First-principles data

With DFT (r2SCAN), we obtain for In2Ga2P3Sb (R3m) an E_form of -0.33 eV atom⁻¹. Calculations on Ta₄Nb₂V (Cmmm) with hybrid DFT (HSE06) yield an E_form of 0.04 eV atom⁻¹. With BEEF-vdW, we obtain for YInGa (P3m1) an E_form of -0.45 eV atom⁻¹. With AM05, we obtain for RbMgSbCl₆ (P312) an E_form of -1.43 eV atom⁻¹. With hybrid DFT (HSE06), we obtain for Mo₂Ge (P3̄1m) (remark: doubtful: it relaxed to a cell whose proportions differ from the given one's by over 8%) an E_form of 0.45 eV atom⁻¹. With DFT (r2SCAN), we obtain for KLiO (Cmce) an E_form of -1.57 eV atom⁻¹. With SCAN, we obtain for Hf₂Ir₆C (Fm3̄m) (remark: doubtful: it includes the strain energy of another functional's geometry) an E_form of -0.70 eV atom⁻¹. Calculations on ZrNiCuAl (P6₃mc) with r²SCAN+rVV10 yield an E_form of -0.52 eV atom⁻¹. With PET-MAD-S 1.6+D3(BJ) (machine-learned potential), we obtain for Mg₂Cd₃S₂Te₃ (Imm2) an E_form of -0.89 eV atom⁻¹. Calculations on CaZn₂SeO₆ (R3) with DFT (LDA) (remark: doubtful: it includes the strain energy of another functional's geometry) yield an E_form of -1.73 eV atom⁻¹. Calculations on AgSeF₆ (Fm3̄m) with MS1 yield an E_form of -1.41 eV atom⁻¹. With r²SCAN+D3(BJ), we obtain for Ti₃RuCd₂ (P4/mmm) an E_form of -0.25 eV atom⁻¹. With DFT (r2SCAN), we obtain for ZrPtGa₅ (P4/mmm) an E_form of -0.50 eV atom⁻¹. With AM05, we obtain for Hf6Nb2WIn3 (Cmmm) (remark: doubtful: it includes the strain energy of another functional's geometry) an E_form of -0.16 eV atom⁻¹. Calculations on Hf₃MoRu₂ (P4/mmm) with LAK (remark: doubtful: it includes the strain energy of another functional's geometry) yield an E_form of -0.59 eV atom⁻¹. With rSCAN, we obtain for MgCd₂STe₂ (I4̄m2) an E_form of -0.77 eV atom⁻¹. With DFT-PBEsol, we obtain for Pb5SSe2Te2 (I4mm) an E_form of -0.44 eV atom⁻¹. With DFT-PBEsol, we obtain for TaVMoIr (F-43m) an E_form of -0.33 eV atom⁻¹. Calculations on Li₂PtH₄ (I4/mmm) with DFT (r2SCAN) yield an E_form of -0.49 eV atom⁻¹. Calculations on BaTiAs₂O₈ (P3̄) with DFT (r2SCAN) yield an E_form of -2.31 eV atom⁻¹. Calculations on ordered AlP₀.₅Sb₀.₅ (Pmc2₁) with DFT (r2SCAN) yield an E_form of -0.45 eV atom⁻¹. With DFT-PBEsol, we obtain for AgScO₂ (P6₃/mmc) an E_form of -2.35 eV atom⁻¹. With BEEF-vdW, we obtain for Sb₂N₂TeSe (P1̄) (remark: doubtful: it relaxed to a cell whose proportions differ from the given one's by over 8%) an E_form of -0.07 eV atom⁻¹. Calculations on monoclinic indium orthotantalate with N12 (remark: doubtful: it includes the strain energy of another functional's geometry) yield an E_form of -2.34 eV atom⁻¹.